DFT results

AlSc2In (space group Cmcm) was studied in GGA-PBEsol, where its mean atomic volume equals 20.2 Å3/atom. Within HSE03+SOC, orthorhombic MgTaAu2 (space group Pmmm) (keeping the MgTaIr2 lattice) is found to have an average DOS within approximately ±0.2 eV of the Fermi level of 0.498 states/eV per atom and a mean carrier speed at the Fermi energy of 5.477 10⁵ m/s.